Simulation summary

According to r2SCAN, O₃SiSn [P2/c] (evaluated at temperature T = 600 K) has a median mean free path of heat carriers of 1.8 nm, a median speed of heat-carrying phonons of 1.5 km s⁻¹ and a τ_median of heat-conducting phonons of 1.4 ps. According to r2SCAN, CuO₁₂Ru₂Sr₆ [C2/m] (evaluated at temperature T = 300 K) has a median mean free path of heat carriers of 15 nm, a median speed of heat-carrying phonons of 2.9 km s⁻¹ and a τ_median of heat-conducting phonons of 4.7 ps. According to r2SCAN+U, TbFeO3 [Pnma] (at 300 K) has a median mean free path of heat carriers of 52 nm, a median speed of heat-carrying phonons of 2.9 km s⁻¹ and a τ_median of heat-conducting phonons of 16 ps. According to r2SCAN, γ-erbium disilicate (evaluated at temperature T = 600 K) has a median mean free path of heat carriers of 25 nm, a median speed of heat-carrying phonons of 2.9 km s⁻¹ and a τ_median of heat-conducting phonons of 7.2 ps. At the r2SCAN level, FO₄PZr [C2/c] (evaluated at temperature T = 600 K) shows a median mean free path of heat carriers of 6.7 nm, a median speed of heat-carrying phonons of 3.3 km s⁻¹ and a τ_median of heat-conducting phonons of 2.0 ps. According to r2SCAN, Bi₂MgO₆Sn [R3] (evaluated at temperature T = 300 K) has a median mean free path of heat carriers of 57 nm, a median speed of heat-carrying phonons of 2.5 km s⁻¹ and a τ_median of heat-conducting phonons of 21 ps. According to r2SCAN+rVV10, GeSSb [Pnna] (evaluated at temperature T = 300 K) has a median mean free path of heat carriers of 68 nm, a median speed of heat-carrying phonons of 1.5 km s⁻¹ and a τ_median of heat-conducting phonons of 46 ps. According to r2SCAN+rVV10, Ca₄SSeTe₂ [P2/m] (evaluated at temperature T = 300 K) has a median mean free path of heat carriers of 68 nm, a median speed of heat-carrying phonons of 2.4 km s⁻¹ and a τ_median of heat-conducting phonons of 26 ps.